First-principles data

With DFT (PBEsol), we obtain for In3GaO in Pm-3m a density of 6.731 g/cm³, a mean distance to the nearest neighbour of 2.563 Å, a lattice constant a of 4.734 Å and a mean distance from the In site to its 2 nearest neighbours of 2.367 Å.
Calculations on ZrSeTe in P2_1/m with r2SCAN+D3(BJ) yield a density of 5.734 g/cm³, a mean distance to the nearest neighbour of 2.752 Å, a lattice constant a of 6.586 Å, a lattice constant b of 3.890 Å, a lattice constant c of 6.735 Å and a β of the conventional cell of 91.78 °.
With DFT (r2SCAN), we obtain for Al5PtCo2 in I4/mmm a density of 7.115 g/cm³, a mean distance to the nearest neighbour of 2.498 Å, a lattice constant a of 3.911 Å, a lattice constant c of 13.67 Å and a mean distance from the Co site to its 12 nearest neighbours of 2.549 Å.
Calculations on ordered WS0.5Se1.5 in C2/m with r2SCAN+D3(BJ) yield a density of 8.836 g/cm³, a mean distance to the nearest neighbour of 2.467 Å, a lattice constant a of 26.49 Å, a lattice constant b of 3.266 Å, a lattice constant c of 5.653 Å and a β of the conventional cell of 101.9 °.
With DFT (r2SCAN), we obtain for HgZnSi2O6 in P3m1 a density of 6.619 g/cm³, a mean distance to the nearest neighbour of 1.808 Å, a lattice constant a of 3.161 Å, a lattice constant c of 12.12 Å and a mean distance from the Hg site to its 6 nearest neighbours of 2.359 Å.
With DFT (PBEsol), we obtain for In2AlGaS4 in P1 a density of 4.018 g/cm³, a mean distance to the nearest neighbour of 2.436 Å, a lattice constant a of 5.940 Å, a lattice constant b of 6.022 Å, a lattice constant c of 6.729 Å and a mean distance from the S site to its 2 nearest neighbours of 2.295 Å.
Calculations on YGe2 in I41/amd with DFT (r2SCAN) yield a density of 5.991 g/cm³, a mean distance to the nearest neighbour of 2.703 Å, a lattice constant a of 3.968 Å, a lattice constant c of 16.48 Å and a mean distance from the Ge site to its 3 nearest neighbours of 2.535 Å. In the lab, it shows a = 4.064, c = 13.669 Å (ThSi2 type, powder X-ray diffraction).
With DFT (r2SCAN), we obtain for Nb5P in Cmmm a density of 8.116 g/cm³, a mean distance to the nearest neighbour of 2.747 Å, a lattice constant a of 4.438 Å, a lattice constant b of 13.41 Å, a lattice constant c of 3.407 Å and a mean distance from the P site to its 14 nearest neighbours of 2.955 Å.
Calculations on Rb4IrO4 in C2/m with DFT (r2SCAN) yield a density of 5.132 g/cm³, a mean distance to the nearest neighbour of 2.329 Å, a lattice constant a of 9.687 Å, a lattice constant b of 6.532 Å, a lattice constant c of 6.378 Å and a β of the conventional cell of 106.5 °.
Calculations on Fe5Co4Mn in P4/mmm with DFT (PBEsol) yield a density of 8.668 g/cm³, a mean distance to the nearest neighbour of 2.417 Å, a lattice constant a of 2.790 Å, a lattice constant c of 14.02 Å and a mean distance from the Mn site to its 8 nearest neighbours of 2.413 Å.
With DFT (r2SCAN), we obtain for Ta6PdGa in Pm-3 a density of 15.17 g/cm³, a mean distance to the nearest neighbour of 2.652 Å, a lattice constant a of 5.169 Å and a mean distance from the Ta site to its 14 nearest neighbours of 3.004 Å.
Calculations on Hf8Mo in I4/mmm with DFT (PBEsol) yield a density of 13.61 g/cm³, a mean distance to the nearest neighbour of 2.897 Å, a lattice constant a of 10.58 Å, a lattice constant c of 3.322 Å and a mean distance from the Hf site to its first shell of neighbours of 3.128 Å.
With DFT (r2SCAN), we obtain for Pt6Al8Si in R-3 a density of 9.901 g/cm³, a mean distance to the nearest neighbour of 2.511 Å, a lattice constant a of 7.251 Å, a lattice constant c of 15.63 Å and a mean distance from the Al site to its first shell of neighbours of 2.762 Å.
Calculations on Pd3Co3Ni in I4mm with DFT (PBEsol) yield a density of 10.68 g/cm³, a mean distance to the nearest neighbour of 2.493 Å, a lattice constant a of 2.625 Å, a lattice constant c of 25.02 Å and a mean distance from the Pd site to its first shell of neighbours of 2.759 Å.
Calculations on RbCoO2 in P6_3/mmc with DFT (PBEsol) yield a density of 6.242 g/cm³, a mean distance to the nearest neighbour of 2.148 Å, a lattice constant a of 3.026 Å, a lattice constant c of 11.83 Å and a mean distance from the Rb site to its 6 nearest neighbours of 2.704 Å. Measurements on RbCoO2 (orthorhombic, Pbca) find a density of 4.46 g/cm³ (powder, directly measured, not X-ray density).
Calculations on MgAu5Hg2 in I4/mmm with DFT (PBEsol) yield a density of 16.34 g/cm³, a mean distance to the nearest neighbour of 2.875 Å, a lattice constant a of 4.170 Å and a mean distance from the Hg site to its 12 nearest neighbours of 2.995 Å.
Calculations on cubic diamond (carbon) with DFT (r2SCAN) yield a density of 3.527 g/cm³, a mean distance to the nearest neighbour of 1.543 Å, a lattice constant a of 3.563 Å and a shortest distance from C to another atom of 1.543 Å. As measured, C (Fd-3m) has a density of 3.52 g/cm³ (diamond, 300 K) and a = 3.567 Å (cubic, single crystal, 300 K).
Calculations on NaTlIn2Cl4 in P2/m with DFT (PBEsol) yield a density of 4.281 g/cm³, a mean distance to the nearest neighbour of 2.995 Å, a lattice constant a of 7.527 Å, a lattice constant b of 4.294 Å, a lattice constant c of 7.590 Å and a β of the conventional cell of 108.8 °.
With DFT (PBEsol), we obtain for Ba2SrFeS6 in I4/m a density of 4.172 g/cm³, a mean distance to the nearest neighbour of 2.491 Å, a lattice constant a of 6.945 Å, a lattice constant c of 10.08 Å and a mean distance from the S site to its first shell of neighbours of 2.243 Å.
With r2SCAN+rVV10, we obtain for V2MoSe6 in P-6m2 a density of 5.832 g/cm³, a mean distance to the nearest neighbour of 2.505 Å, a lattice constant a of 3.326 Å, a lattice constant c of 19.96 Å and a mean distance from the Se site to its 3 nearest neighbours of 2.505 Å.
With DFT (PBEsol), we obtain for PrAgAl3 in I4mm a density of 5.467 g/cm³, a mean distance to the nearest neighbour of 2.653 Å, a lattice constant a of 4.256 Å, a lattice constant c of 11.06 Å and a mean distance from the Pr site to its 16 nearest neighbours of 3.377 Å.
With r2SCAN+rVV10, we obtain for Mn2Ga2S5 in P6_3/mmc (remark: not the ground state) a density of 3.788 g/cm³, a mean distance to the nearest neighbour of 2.344 Å, a lattice constant a of 3.679 Å, a lattice constant c of 30.65 Å and a mean distance from the Mn site to its 7 nearest neighbours of 2.644 Å. Experiment gives Mn2Ga2S5 (trigonal, P-3m1) a density of 3.73 g/cm³.
Calculations on Rh3Co4Pt in Pmm2 with DFT (r2SCAN) yield a density of 12.02 g/cm³, a mean distance to the nearest neighbour of 2.571 Å, a lattice constant a of 2.664 Å, a lattice constant b of 4.229 Å, a lattice constant c of 9.068 Å and a mean distance from the Pt site to its 12 nearest neighbours of 2.664 Å.
With DFT (PBEsol), we obtain for InMnVBr6 in P312 a density of 4.444 g/cm³, a mean distance to the nearest neighbour of 2.614 Å, a lattice constant a of 6.682 Å, a lattice constant c of 6.765 Å and a mean distance from the Br site to its 2 nearest neighbours of 2.581 Å.
With hybrid DFT (HSE06), we obtain for spinel germanium nitride (-0.8% (110) biaxial strain) a density of 6.714 g/cm³, a mean distance to the nearest neighbour of 1.903 Å, a shortest distance from N to its first shell of neighbours of 1.872 Å, a longest distance from N to its first shell of neighbours of 1.979 Å and a strain normal to the (110) plane of 0.373 %. Experiment gives unstrained Ge3N4 (γ, spinel, Fd-3m) a density of 6.57 g/cm³.
Calculations on NpAl3 in Pm-3m with DFT (PBEsol) yield a density of 7.100 g/cm³, a mean distance to the nearest neighbour of 2.974 Å, a lattice constant a of 4.205 Å and a mean distance from the Al site to its 12 nearest neighbours of 2.974 Å. Experimentally, it has a density of 6.817 g/cm³ (X-ray density) and a = 4.262 Å.
With DFT (PBEsol), we obtain for SmNiSi in I4_1md a density of 7.075 g/cm³, a mean distance to the nearest neighbour of 2.530 Å, a lattice constant a of 4.048 Å, a lattice constant c of 13.59 Å and a mean distance from the Sm site to its 12 nearest neighbours of 3.064 Å.
With DFT (r2SCAN), we obtain for Hf2FeCu3Al2 in P3m1 a density of 9.207 g/cm³, a mean distance to the nearest neighbour of 2.519 Å, a lattice constant a of 4.137 Å, a lattice constant c of 7.998 Å and a mean distance from the Fe site to its 11 nearest neighbours of 2.634 Å.
With r2SCAN+D3(BJ), we obtain for AsS in Cmc21 (at 4.5 GPa) a density of 4.741 g/cm³, a mean distance to the nearest neighbour of 2.348 Å and a shortest distance from As to another atom of 2.322 Å. As measured, AsS (α, P21/c) at ambient pressure has a density of 3.506 g/cm³ (292 K).
With DFT (r2SCAN), we obtain for VTaNbN3 in P3m1 a density of 10.08 g/cm³, a mean distance to the nearest neighbour of 2.139 Å, a lattice constant a of 3.055 Å, a lattice constant c of 7.480 Å and a mean distance from the V site to its 6 nearest neighbours of 2.103 Å.
With DFT (r2SCAN), we obtain for Fe3SiO in Cmcm a density of 6.304 g/cm³, a mean distance to the nearest neighbour of 2.113 Å, a lattice constant a of 2.623 Å, a lattice constant b of 11.24 Å, a lattice constant c of 7.563 Å and a mean distance from the Fe site to its 2 nearest neighbours of 2.061 Å.
With DFT (PBEsol), we obtain for Lu2InGaC2O2 in P3m1 a density of 8.837 g/cm³, a mean distance to the nearest neighbour of 2.122 Å, a lattice constant a of 3.452 Å, a lattice constant c of 10.75 Å and a mean distance from the Lu site to its 6 nearest neighbours of 2.357 Å.